Compound; Symmetry; Case; Theory; Remark; Binding energy (positive for attraction) [eV]
Mo; Im-3m; Cl_Mo + H_i defect complex, 108-site supercell, 2.20 Å apart, sharing no host neighbours, H beside 3 Mo; PBEsol on rescaled r²SCAN geometries; not checked against measurements; 0.576
Ru; P6_3/mmc; defect pair of interstitial nitrogen and off-center fluorine substituting for ruthenium, 96-site supercell, 2.47 Å apart, sharing no host neighbours, F beside 3 Ru, N beside 5 Ru; PBEsol on rescaled r²SCAN geometries; "not checked against measurements; may include binding to the vacancy beside F; the interaction reaches far, so further shells and periodic images may matter"; 1.197